ωB97X-D3(BJ) run on gaseous ZrH2F⁻, triplet, anion of: fluorodihydridozirconium (remark: a ground state's spin is unsure) finished: harm. freq. (mode 1/6, ascending) = 141 cm-1, harm. freq. (mode 2/6, ascending) = 254 cm-1, harm. freq. (mode 3/6, ascending) = 447 cm-1, harm. freq. (mode 4/6, ascending) = 575 cm-1, harm. freq. (mode 5/6, ascending) = 1302 cm-1, harm. freq. (mode 6/6, ascending) = 1387 cm-1
r2SCAN+rVV10 run on rock-salt MgO with 2 Ba for Mg in 16 formula units, one quasi-random cell, stress-free, space group Fmm2 (remark: not checked against measurements; the rock-salt cell is partly reconstructed) finished: average Ba bond length = 2.591 angstrom, minimum first-shell bond length R_min of Ba = 2.485 angstrom, effective co-ordination number of barium = 6.7, maximum Ba displacement from the ideal position = 0.54 angstrom, average Mg bond length = 2.086 angstrom, minimum first-shell bond length R_min of Mg = 1.989 angstrom
r2SCAN+rVV10 run on Ge(100)(2×1) with two H atoms per dimer (one on each Ge), etch step (*Ge)2(*GeH)GeH + H2(g) → (*Ge)(*GeH)GeH2 + *GeH (H2 breaking the Ge-Ge back bond), simulation cell of 1.28 nm² (remark: not checked against measurements) finished: E_ads = E(surface + reactant) − E(surface) − E(reactant) = -0.05 eV, energy change on forming the product from the separated reactants = 0.77 eV
B2GP-PLYP-D3(BJ)//ωB97X-D3(BJ) run on gas-phase AlClI fragmenting into AlI and atomic chlorine (remark: not checked against measurements) finished: ΔE_diss(0 K) = 3.06 eV
HSE06 on r2SCAN geometries run on an extra La atom in amorphous sp²-bonded BN, Fermi level at mid-gap (remark: not checked against measurements; the glass is a bond-switching model) finished: minimum-energy charge state q = 1 e
r2SCAN ΔSCF run on ordered Hf0.5Zr0.5O2 (Pc, #7), substitutional nitrogen on the oxygen site adjacent to substitutional fluorine on the oxygen site, polar orthorhombic phase, Hf and Zr in alternate (001) planes, charge -2, on the O site with 2 Zr at 2.04 to 2.16 Å and 1 Hf at 2.13 Å and the O site with 2 Hf at 2.12 to 2.24 Å and 2 Zr at 2.15 to 2.26 Å, atom: F with 2 Zr at 2.23 to 2.28 Å, 1 Hf at 2.24 Å, 6 O at 2.49 to 2.83 Å and 1 N at 2.83 Å, part of the defect (remark: such values missed their lab check, which had only other elements; less sure, as charge may have moved towards the hole) finished: ΔEB(F 1s) relative to F_O (q = +1) = -0.62 eV, final-state screening term in ΔEB(F 1s) relative to F_O(q = +1) = -0.09 eV
HSE06 on r2SCAN geometries run on amorphous Ga-Zn oxide (Ga:Zn = 2:1), O atom (bonded to 2 Ga at 1.82 to 1.83 Å), defect-free, quenched sample 2 (remark: such values missed their lab check; a learned potential made the glass) finished: ¹⁷O QCC (C_Q) = 5.71 MHz
TASK run on Zn_Hf near the a-HfO2/a-In3GaZn2O8 interface, distance to interface 2 = 5.8 Å, in a-HfO2, O coordination number 6 (remark: one site in one model; a metastable level in HSE06; the same calculation in HSE06 missed its lab check) finished: thermodynamic charge-state transition energy (0/-1) measured from the valence band top of amorphous In3GaZn2O8 = 0.30 eV, thermodynamic charge-state transition energy (-1/-2) measured from the valence band top of amorphous In3GaZn2O8 = 0.28 eV